Computed values

formula, space group, functional, volume per atom [Å^3/atom]
cubic perovskite BaMoO₃, "Pm3̄m, no. 221", PET-OMat-S (machine-learned potential), 14